DFT results

[DD-PBE0 on HSE06 geometries] baddeleyite (ZrO2), interstitial H, charge 0, spin 1/2, about C1 symmetry, nucleus: Zr with 7 O at 2.13 to 2.26 Å and 1 H at 2.36 Å, with the most spin (remark: hardly checked against measurements for such a metal; this charge is never the stable one; the orbital term is left out, and may be large; the isotropic part lacks core polarization): ⁹¹Zr anisotropic hyperfine coupling constant b (A∥ = a + 2b) = -10.9 MHz